Computed values

| formula | symmetry | case | theory | computed energy gap [eV] |
|---|---|---|---|---|
| Cs3AuGe4 (100) | Pmmn, orthorhombic | 14.2 Å thick film | r²SCAN | 0.81 |
| Au6Ag5Ge (010) | C2/m, monoclinic | 4.3 Å thick film | HSE12s | 0.00 |